First-principles data

r²SCAN ΔSCF on r²SCAN+rVV10 geometries gives a W atom (in a molecule with no bond to the surface; bonded to 4 N) of intact adsorbed W(NtBu)2(NMe2)2 on α-cristobalite SiO2(101) with 4.9 Q³ silanols/nm² (areal coverage of 0.61 per square nanometer) (remark: its lab check passed, but had no case like this; its calibration, in a metal, may not carry over; less sure for a transition metal in a compound) a W 4f7/2 BE (vs. E_vac of the adsorbate-free surface, one-point calibration to experiment) of 38.75 eV. r²SCAN ΔSCF on r²SCAN+rVV10 geometries predicts that a surface W atom (bonded to O and 10 W, and to O of the adsorbate; 1.0 Å below the adsorbate-free surface's top heavy atom; one of 2 alike) beside the adsorbed product of the step MoO2Cl2 → MoO2Cl* + Cl* on W(110) slab with a p(2×1) array of O adatoms in threefold-coordinated hollows (½ monolayer) (areal coverage of 0.88 per square nanometer) (remark: its lab check passed, but had no case like this; the product may have lower forms) has a binding energy of the W 4f7/2 photoemission line (zero at the Fermi level, calibrated using one measured line) of 31.80 eV, a W 4f7/2 core-level shift with respect to the substrate line of 0.41 eV, an initial-state part of BE(W 4f7/2) − BE(substrate W 4f7/2) of 0.56 eV and a relaxation contribution to the W 4f7/2 chemical shift with respect to the substrate peak of -0.15 eV.